Simulation summary

## MnP-type nickel germanide
PBEsol results
longest Ni–X distance (X = first-shell neighbor): 2.766 Å

## WCrN₂ (P6̄m2), -1% biaxial strain in the (0001) plane
PBE results
average DOS within approximately ±0.2 eV of the Fermi level: 0.780 states/eV per atom
average Fermi velocity: 3.546 10⁵ m/s
maximum local spin moment: 0.000 μ_B

## CoI₂ (cobalt(II) iodide) (C2/m)
r2SCAN results
maximum local spin moment: 2.447 μ_B

## Zn₄MgCaAs₄ (P2/m), -2.4% biaxial strain in the (001) plane
PET-OMAD-S (machine-learned potential) results
softest optical mode frequency at q = 0 (negative if unstable): 64.05 cm^-1

## HfZrTi2Ge4Si4 (C222), -1.5% uniaxial strain along [010]
r2SCAN results
unit cell dimension a: 8.658 Å
unit-cell edge length b: 8.716 Å
lattice parameter c: 5.057 Å
theoretical density: 6.687 g/cm^3
mean nearest-neighbor separation: 2.605 Å
shortest center-to-vertex distance in the Ti coordination polyhedron: 2.628 Å

## GeSi₅ (I4̄m2)
PBE0@PBE results
calculated direct band gap: 1.740 eV

## CaMgF4 (Cmmm)
PBE results
unit cell dimension a: 6.978 Å
unit-cell edge length b: 7.127 Å
lattice parameter c: 3.326 Å
theoretical density: 2.818 g/cm^3
mean nearest-neighbor separation: 2.063 Å
shortest center-to-vertex distance in the Ca coordination polyhedron: 2.247 Å

## PtNbSSe₃ (P3m1)
r²SCAN+D3(BJ) results
cell volume per atom: 21.5 Å³/atom

## TiGe (F-43m)
r2SCAN results
remark: doubtful: the cell is unstable against strain in DFT
C11: 62.70 GPa
C12: 68.66 GPa
C44: -3.34 GPa

## BiYH₂O₄ (Pm)
MACE-MPA-0 (machine-learned potential) results
Voigt–Reuss–Hill shear modulus: 39.17 GPa
Hill-averaged Young's modulus: 102.8 GPa
VRH Poisson's ratio: 0.312
longitudinal wave velocity of the polycrystalline aggregate: 4.811 km s⁻¹
isotropic aggregate V_S: 2.516 km s⁻¹
θ_D from the mean sound velocity: 363.9 K

## ZrAl₂PbO₆ (P4/mmm), on the lattice of BaAl2ZrO6
PW91 results
CBM effective mass: 0.71 m₀

## AgNi₂Mn₃P₃ (Amm2), +1.6% biaxial strain in the (001) plane
PBEsol results
net magnetic moment μ: 0.75 μ_B/atom